According to r2SCAN, substitutional N on an O site near the amorphous HfO2/amorphous InGaZn4O7 interface (site in the amorphous HfO2 film, 1.7 Å off interface 2, CN = 3 (Hf)) (remark: one site in one model; one charge is only metastable; includes a wider rearrangement of the stack; not converged with the cell's size; the same calculation in HSE06 missed its lab check) has a transition level above valence band of amorphous InGaZn4O7 (+5/+4) of 1.47 eV, a transition level above valence band of amorphous InGaZn4O7 (+5/-1) of 1.33 eV and a transition level above valence band of amorphous InGaZn4O7 (+4/+3) of 2.14 eV.